With r²SCAN+rVV10, we obtain for the short-circuited TiN(111)/wz-Al0.67Sc0.33N(0001)/TiN(111) heterostructure with each electrode terminated by its Ti plane (8 cation planes thick, ordered alloy with zigzag chains of the rarer cation, rock-salt TiN strained to fit the film, abrupt single-domain model, polarized from bottom to top, with one added H atom in the layer of cation plane 3 from the bottom, one per 55 Å², neutral cell, planes counted from the interface that the polarization points away from) (remark: not checked against measurements; the electrode is strained by up to 5.6%) a change in band position relative to the Fermi level in cation plane 1 on introducing the defect of -0.11 eV, a change in band position relative to the Fermi level in cation plane 2 on introducing the defect of -0.48 eV, a change in band position relative to the Fermi level in cation plane 3 on introducing the defect of -0.86 eV, a change in band position relative to the Fermi level in cation plane 4 on introducing the defect of -0.59 eV, a change in band position relative to the Fermi level in cation plane 5 on introducing the defect of -0.46 eV and a change in band position relative to the Fermi level in cation plane 6 on introducing the defect of -0.33 eV.

With DLPNO-CCSD(T)/CBS//B3LYP-D4 plus ωB97M-V/SMD solvation, we obtain for the B-O bond-breaking reaction in wet etching of borosilicate glass (modeled as a B(OH)2-OSi(OH)3 cluster) by aqueous HF2⁻ (no additional explicit H2O molecules, 1 mol/L etchant, associative route) (remark: this method missed its lab check; with so few waters the barrier may be far off) a maximum Gibbs energy rise from the reactants or any minimum to a later transition state at 25 °C of 59.4 kJ mol⁻¹ and a log₁₀(k_TST/s⁻¹) per bond (25 °C, [etchant] = 1 M) of 2.4.

Calculations on a Ga atom (bonded to 4 O; 3.79 Å from the defect) at interstitial H (charge -1; as a hydroxyl; nearest metals Ga at 2.3 Å, Ga at 2.6 Å, In at 2.7 Å, Ga at 2.8 Å and Ga at 3.1 Å) in amorphous In-Ga oxide (In:Ga = 1:5) with r²SCAN (remark: such values missed their lab check; a learned potential made the glass; metals trap two of the electrons, and in HSE06 such forms are almost never as stable as charge +1) yield a gallium-71 quadrupolar coupling C_Q of 15.2 MHz and an electric-field-gradient (EFG) asymmetry η of 0.84.

With r²SCAN molecular dynamics, we obtain for the oxygen recoil atom in IGZO (InGaZnO4) (layered, Ga/Zn-ordered structure, axes b < a < c, bonded to 3 In and 1 Zn, 182-atom cell at 0 K, kicked along [0.54 -0.85 1], 38° from pointing at a bonded neighbour, on a line that passes 0.7 Å from the O atom 4.7 Å ahead, one trajectory after a recoil of 18.8 eV) a final PKA distance d_final from its starting site of 3.5 Å.

Calculations on an interstitial C atom next to a missing Ru atom in Ru2Si [Pnma] (vacancy on the 4c Ru site whose nearest neighbor is Si at 2.44 Å, in a hole beside the vacant site) with r²SCAN + defect scattering theory (remark: not checked against measurements; only metastable, as the same atoms are lower as a pair) yield a Δρ_0,avg/c in the dilute limit of 62.2 μΩ cm per at.%, a residual resistivity increase per at.% of defects along [100], dilute limit of 86.3 μΩ cm per at.%, a residual resistivity increase per at.% of defects along [010], dilute limit of 35.2 μΩ cm per at.% and an out-of-plane (c-axis) residual resistivity per at.%, dilute limit of 65.1 μΩ cm per at.%.

With optB88-vdW//rev-vdW-DF2, we obtain for CH2CH2I* on Br-precovered Mo(110), 5.3 Br nm⁻² (periodic surface cell of 1.12 square nanometres) (remark: the same calculation in rev-vdW-DF2 missed its lab check on clean surfaces; the layer rearranges into a higher form than its reference, and a lower one may exist; an adsorbed state may be short-lived) a formation energy referenced to gas-phase CH4, HI and H2 of 1.02 eV and an adsorption energy relative to that on the clean surface (positive = destabilized) of 0.17 eV.

With DD-PBE0 on HSE06 geometries, we obtain for Hf-site Si next to Hf-site Si in ordered Hf0.5Zr0.5O2 [Pc] (polar orthorhombic phase, alternating Hf/Zr (001) layers, charge state -1, S = 1/2, approximately C1 symmetry) (remark: this charge is never the stable one) a net spin magnetization summed over all Hf sites of 0.10 electrons, a net spin magnetization summed over all O sites of 0.27 electrons, a net spin magnetization summed over all Si sites of 0.00 electrons and a net spin magnetization summed over all Zr sites of 0.63 electrons.

Calculations on a bilayer of GaSe-type Ga2SSe (Se-Ga-Ga-S from the bottom) on SnS2 in AbC BccB stacking (sites lettered from the bottom, anions in capitals, strained to a common lattice) with LDA (remark: not checked against measurements) yield an energy relative to AbC AbbA stacking of 0.82 meV per unit cell, an interlayer distance between facing atomic planes of 2.981 Å, a ΔV (top vacuum − bottom vacuum) of -94.9 mV, an interlayer shear mode (SM) frequency for rigid layers of 17.7 cm⁻¹ and a layer-breathing phonon frequency with the layers treated as rigid of 31.5 cm⁻¹.

With r²SCAN ΔSCF on r²SCAN+rVV10 geometries, we obtain for a surface Ta atom (bonded to 2 H and 10 Ta; level with the adsorbate-free surface's top heavy atom; one of 2 alike) beside reacted SiH3(NiPr2) (split into C6H14NSi (on Ta) and 3 × H (on Ta)) on adsorbate-free Ta (110) facet (θ = 0.81 nm⁻²) (remark: its lab check passed, but had no case like this; other products may be lower) an E_B(Ta 4f7/2) (E_F = 0, calibrated to one experimental line) of 22.06 eV, a Ta 4f7/2 binding energy shift relative to the substrate peak of 0.49 eV, a Ta 4f7/2 BE shift from the substrate line (initial-state part only) of 0.56 eV and a screening component of the substrate-referenced tantalum 4f7/2 binding-energy shift of -0.07 eV.

Calculations on the band of the bend of NH bonded to two Si (the higher in wavenumber of 2 such; one mode per cell) at the reacting site before the step O-H* + Hf(NMe2)4 → O-Hf(NMe2)3* + HNMe2 on (0001) face of beta-Si3N4 carrying 6.0 OH sites and 6.0 NH sites per nm² (slab model with a cell area of 1.5 nm²) with rev-vdW-DF2 (remark: not checked against measurements) yield a per-cell infrared absorption intensity for light polarized normal to the surface of 11 km/mol.

With HISS, we obtain for Al-site Co in wurtzite aluminum nitride (M_tot = 4 μ_B at q = 0, M_tot = 3 μ_B at q = -1) (remark: such values missed their lab check) an E_em^vert (e⁻ capture, initial q = 0) of 3.64 eV, an E_abs for electron photoemission to the conduction band from q = -1 (vertical) of 5.10 eV, a vertical photoluminescence energy for hole capture at charge -1 of 1.52 eV and a vertical optical ionization energy, hole to the valence band, initial charge state 0 of 2.98 eV.

Calculations on the recoil ejection of GeBr from the surface of initially bare Ge(100), with buckled dimers (p(2×2)), then modified (added Br: 6.3 per nm²) (kick along the outward normal to the group GeBr as a whole, which has 3 Ge-Ge bonds to the surface and whose Ge lies 2.18 Å below the highest atom, 1.28 nm² cell at 0 K, one trajectory after a recoil of 7.012 eV) with r²SCAN molecular dynamics yield an E_k of GeBr normal to the surface (t = 17.18 fs) of 6.27 eV, an E_k of GeBr normal to the surface (t = 39.28 fs) of 4.43 eV, an E_k of GeBr normal to the surface (t = 60.11 fs) of 3.24 eV, an E_k of GeBr normal to the surface (t = 88.26 fs) of 2.43 eV, an E_k of GeBr normal to the surface (t = 118.31 fs) of 1.83 eV and an E_k of GeBr normal to the surface (t = 154.31 fs) of 1.34 eV.

Calculations on the reaction RhCl2* → RhCl* + Cl* on Al/Rh-terminated RhAl(110) precovered with 7.9 CH per nm² (1.01 nm² cell) with rev-vdW-DF2 (remark: this method puts whole depositions too far uphill; the surface itself rearranges; the search may have missed a lower arrangement of the layer) yield a surface reaction energy ΔE, each adsorbate in its own cell of 0.34 eV.

Calculations on the gas-phase dissociation Hf(OMe)4(SMe2)⁻ (in loosely held pieces) → Hf(OMe)3(SMe2)⁻ (as loosely held pieces) + OCH3 with ωB97M-V//ωB97X-D3(BJ) (remark: not checked against measurements) yield a fragmentation energy at 0 K of 4.92 eV.

Calculations on the reaction Si-N + HCl → Si-Cl + H-N of one molecule with one Si-N bond in amorphous Si52N56H16 (a model of Si-rich SiN:H at 13 at.% H concentration) (minimum from a search over such bonds) with PBE0-D3(BJ) on r²SCAN+rVV10 geometries (remark: the same calculation in r2SCAN+rVV10 missed its lab check on reaction energies; the glass is a bond-switching model) yield a reaction energy relative to the gas-phase molecule and the pristine glass (negative = exothermic) of -1.14 eV.

Calculations on the gas-phase oxidative addition RhCp + HF → RhHCpF with transition-state theory with Eckart tunneling on ωB97M-V//ωB97X-D3(BJ) (remark: this method missed its lab check on rates; needs a change of spin, so may be far slower; may be far slower at low pressure) yield a base-10 logarithm of the bimolecular rate constant in cm³ molecule⁻¹ s⁻¹ for the singlet path at 100 °C in the high-pressure limit of -17.3, a base-10 logarithm of the bimolecular rate constant in cm³ molecule⁻¹ s⁻¹ for the singlet path at 200 °C in the high-pressure limit of -16.3, a base-10 logarithm of the bimolecular rate constant in cm³ molecule⁻¹ s⁻¹ for the singlet path at 300 °C in the high-pressure limit of -15.7 and a base-10 logarithm of the bimolecular rate constant in cm³ molecule⁻¹ s⁻¹ for the singlet path at 400 °C in the high-pressure limit of -15.2.

With r²SCAN+rVV10, we obtain for Sb_6 on hydroxylated m-HfO2(-111) (2.3 terminal and 2.3 bridging OH groups per nm²) (lowest-energy structure lying parallel to the surface) a shortest Sb-Sb bond length in the cluster of 2.67 Å, a minimum distance to surface O atoms of 2.17 Å, a q_B(cluster) of 0.27 e, a net Hirshfeld spin moment of the cluster of 0.0 μB and an adhesion energy from a single-point free-cluster reference at the supported geometry (positive if bound) of 2.22 eV.

Calculations on the reaction CH4* → CH3* + H* on Si-terminated C54-TiSi2(111) precovered with 10.3 CH3 per nm² (periodic surface cell of 1.36 square nanometres) with rev-vdW-DF2 (remark: this method missed its lab check on clean surfaces' barriers; the layer has a lower arrangement that the search missed; the barrier may be too high, as the path starts above the reactants' lowest state; the surface itself rearranges; counts from the reactant's rearranged layer; the top may be too high, as its layer is in a higher form than the reactant's; may include a further rebuilding of the surface) yield an apparent activation barrier, referenced to the gas-phase reactant of 3.07 eV and an E_TS(covered) − E_TS(clean), both relative to the gas phase of 1.82 eV.

With r²SCAN with a full core hole, we obtain for the O atom (of those within 4 Å) whose 1s level changes most at an O vacancy (charge +2) in amorphous In-Zn oxide (In:Zn = 1:3) (remark: such values missed their lab check; a learned potential made the glass; some sites include a lasting rearrangement of the glass) a photon energy at which the O K-edge absorption cross-section rises to 0.25 Mb (mean of the 8 sites where the absorber is bonded to 4 Zn, 1 eV broadening, calibrated on the experimental ZnO peak) of 531.59 eV, a centre of gravity of the oxygen K-edge absorption spectrum over 528–548 eV, with 1 eV broadening and calibration to the measured peak of ZnO, averaged across 34 sites of 538.46 eV, an O K-edge absorption centroid (528–548 eV, 1 eV broadening, calibrated to the measured ZnO peak, minimum over 34 sites) of 537.49 eV, a highest O K-edge XAS centroid among 34 sites (528–548 eV window, 1 eV broadening, aligned to the experimental peak of ZnO) of 539.15 eV, a 1-standard-deviation spread in the center of gravity of the O K-edge absorption spectrum over 34 sites of 0.31 eV and an O K-edge XAS centroid (528–548 eV, 1 eV broadening, calibrated to the measured ZnO peak), averaged over the 8 sites bonded to 2 In and 2 Zn of 538.25 eV.

With HSE, we obtain for a vacancy of Zr in ZrSiO4 [I41/amd] (charge -1, spin 1/2, about C1 symmetry, nucleus: O with 1 Si at 1.70 Å and 1 Zr at 2.38 Å, with the most spin) (remark: this charge is never the stable one; the state is in doubt) a Fermi contact hyperfine coupling a_iso of ¹⁷O of -40.4 MHz, an axial component of the ¹⁷O hyperfine tensor, (A∥ − A_iso)/2 of -131 MHz, a ¹⁷O quadrupole coupling constant of -14.8 MHz, an EFG asymmetry (V_xx − V_yy)/V_zz of 0.36, a N↑ − N↓ in the atom's Voronoi cell of 0.888 electrons and a l = 0 projected spin population in the atom's PAW sphere of 0.011 electrons.

Calculations on an In atom (with a share of the trapped electrons; neighbours O at 2.10, 2.18 and 2.40 Å; H at 2.11 Å; nearest metal In at 2.82 Å; 1.4 Å from the defect) at an O vacancy with one H 2.6 Å away (charge -1; as H on metal; the missing O was bonded to 2 In and 1 Ga; the metals nearest to the vacant site are In at 1.4 Å, In at 1.9 Å, Ga at 2.2 Å, In at 3.4 Å and In at 3.4 Å) in In-Ga-O in the amorphous phase (In:Ga at. ratio 2:1) with LAK ΔSCF on r²SCAN geometries (remark: not checked against measurements; a learned potential made the glass; metals trap two of the electrons, and in HSE06 such forms are almost never as stable as charge +1; without the cell's charged background, about 0.2 eV higher per unit of positive charge) yield an E_B(In 3d) − ⟨E_B(In 3d, defect-free film)⟩ of -0.18 eV.

Calculations on Se-site Si in rhombohedral bismuth selenide [R-3m] (6c Wyckoff site, 3 Bi neighbors, mean distance 2.85 Å) with r²SCAN+rVV10 with HSE06 band edges (remark: spin-orbit coupling matters here, and is left out; this method missed its lab check) yield a (4+/0) defect level above the top of the valence band of 0.48 eV and a (4+/0) defect level below the bottom of the conduction band of 0.33 eV.

Calculations on S on O's site next to a vacancy of O in wurtzite ZnO [P63mc] (net spin 1 μB at charge +1 and 0 μB at charge 0) with HISS + one-dimensional multiphonon theory with HSE06 coupling (remark: one charge is never the lowest (negative U); other routes probably dominate; such values missed their lab check badly, and real capture can be far faster) yield a σ_p(T = 300 K) for direct multiphonon capture of a hole at a defect of charge 0 of 3.9e-19 cm².

With r²SCAN+rVV10//rev-vdW-DF2, we obtain for CH2CHCH2-precovered Rh(211) (2.8 CH2CHCH2 per nm²) with adsorbed NH2 (periodic surface cell of 1.07 square nanometres) (remark: the same calculation in rev-vdW-DF2 missed its lab check on clean surfaces; the slab's lower magnetic state isn't used) an energy of formation from NH3(g) and H2(g) of -0.61 eV and an adsorption energy relative to that on the clean surface (positive = destabilized) of 0.47 eV.

Calculations on an O atom (bonded to 4 In; 3.16 Å from the defect) at interstitial H (charge +1; as a hydroxyl; nearest metals Zn at 2.4 Å, In at 2.5 Å, Zn at 2.5 Å, In at 2.9 Å and Zn at 3.1 Å) in In-Zn-O in the amorphous phase (In:Zn at. ratio 2:1) with r²SCAN (remark: such values missed their lab check; a learned potential made the glass) yield a ¹⁷O QCC (C_Q) of -1.69 MHz and an electric-field-gradient (EFG) asymmetry η of 0.31.

With HSE, we obtain for Si-site B next to a missing O atom in zircon-type hafnium silicate (charge +2, spin 1/2, about Cs symmetry, nucleus: Si with 4 O at 1.62 to 1.63 Å, 3.34 Å from the atom with the most spin, mean of 2 alike) (remark: the isotropic part lacks core polarization) a ²⁹Si principal hyperfine coupling constant (smallest in magnitude) of 1.72 MHz, a ²⁹Si hyperfine parameter A_2 (principal values ordered by magnitude) of 2.64 MHz and a ²⁹Si HF tensor principal value A_ii (largest in magnitude) of 2.82 MHz.

With rev-vdW-DF2, we obtain for the band of the antisymmetric deformation of CH3 bonded to N (the lower in wavenumber of 2 such; 2 modes per cell) at the reacting site before the step SiMe3* → SiMe2* + Me* (earlier: SiMe3(NMe2) dissociates at its bond to NMe2) on bare (111)-oriented Ir (slab model with a cell area of 1.0 nm²) (remark: not checked against measurements) a per-cell infrared absorption intensity for light polarized normal to the surface of 0.4 km/mol.

Calculations on substitutional Al next to substitutional Se in diamond cubic silicon [Fd-3m] (charge 0, spin 1/2, about C3v symmetry, nucleus: Si with 3 Si at 2.34 Å and 1 Se at 2.50 Å, with the most spin, mean of 3 alike) with DD-PBE0 on HSE06 geometries (remark: probably depends on the cell's size; the isotropic part lacks core polarization) yield a Si-29 contact hyperfine constant of -24.2 MHz and an axial spin-dipolar term b of the ²⁹Si A-tensor (A∥ = a_iso + 2b) of -12.1 MHz.

With RPBE on r²SCAN geometries, we obtain for Cu diffusion via vacancies in rhodium silicide (RhSi) [Pnma] (substitutional on the Si site, paired with a Si vacancy, b < a < c setting) (remark: not checked against measurements) an impurity–vacancy binding energy (positive if attractive) of 0.19 eV.

With HISS, we obtain for interstitial O near the interface of amorphous ZrO2 on amorphous Al2O3 (1.5 Å into the amorphous Al2O3 from interface 1, bonded to 1 Al + 3 Zr at charge +2, bonded to 3 Al + 1 Zr at charge -2) (remark: one site in one model; includes a wider rearrangement of the stack; not converged with the cell's size; the same calculation in HSE06 missed its lab check) an effective correlation energy U (negative for negative-U behavior), charge state -1 of -2.00 eV.

Calculations on Fe on Ga's site next to Li on Ga's site in wurtzite GaN [P63mc] (charge -2, spin 5/2, about Cs symmetry, nucleus: N with 1 Fe at 1.88 Å, 2 Ga at 1.88 Å and 1 Li at 2.08 Å, 1.88 Å from the atom with the most spin) with HSE yield a ¹⁴N A-tensor eigenvalue of smallest magnitude of 3.72 MHz, a ¹⁴N HFC principal value A_ii (second largest in magnitude) of 5.41 MHz, a ¹⁴N hyperfine A-tensor eigenvalue with the largest absolute value of 7.23 MHz and a part of the ¹⁴N hyperfine constant a_iso due to core-electron spin polarization of -2.50 MHz.

Calculations on P-site Ge in zinc-blende indium phosphide (M_tot = 1 μ_B at q = 0, M_tot = 0 μ_B at q = -1) with HSE (remark: from an extrapolated curve; such values missed their lab check) yield an E_rel (q = 0, from the q = -1 geometry) of 0.14 eV and a Huang–Rhys factor in charge state 0, starting from the geometry of charge state -1 of 9.2.